{"compound": "beryllium zinc telluride (BeZnTe2)", "system": "(010)-oriented film, ~8 Å slab cut parallel to {11-20} of the hexagonal parent structure, with S occupying the outermost Te sites", "method": "HISS", "theoretical band gap [eV]": 3.57}
{"compound": "A15 Ti3Ir", "space_group": "Pm-3n", "system": "Zn substituting for Ti, 16.7% Zn", "method": "TPSS", "average DOS within approximately ±0.4 eV of the Fermi level [states/eV per atom]": 1.067}
{"compound": "MoPt12In3 intermetallic", "space_group": "P4/mmm, #123", "system": "point defect V(Pt)^0 (site 2 of 5), 32-atom simulation cell", "method": "r²SCAN", "average outward displacement of the defect's nearest neighbors [Å]": -0.022, "maximum displacement of a host atom from its unrelaxed position [Å]": 0.037}
{"compound": "zirconium cobalt silicide (Zr3CoSi2)", "space_group": "Pnma, #62", "system": "(001) face, 10.3 Å thick layer", "method": "r²SCAN", "workfunction [eV]": 4.03}
{"compound": "PtSbSe", "space_group": "P3m1", "system": "(11-20) surface, 3.9 Å film", "method": "PBEsol", "γ_surf [J/m^2]": 0.62}
{"compound": "barium scandium iridium oxide (BaScIrO6)", "space_group": "P312, #149", "system": "point defect Sc(i)^0, 27-atom simulation cell", "method": "LDA", "average DOS within approximately ±0.4 eV of the Fermi level [states/eV per atom]": 0.409, "spin polarization ratio near the Fermi energy [%]": 9.41, "total magnetization of the cell [Bohr magnetons]": 8.735, "maximum atom-resolved spin moment [Bohr magnetons]": 1.384}
{"compound": "MgTi3Co4 intermetallic", "space_group": "R-3m, #166", "system": "point defect Ni(Co) (next to 6 Co, 1 Mg and 7 Ti), 1/16 substitution", "method": "PBEsol", "energy of substitution [eV]": 0.11}
{"compound": "SrLaGa2 intermetallic", "space_group": "P21/m, #11", "method": "HSE12s", "average DOS within approximately ±0.2 eV of the Fermi level [states/eV per atom]": 0.507}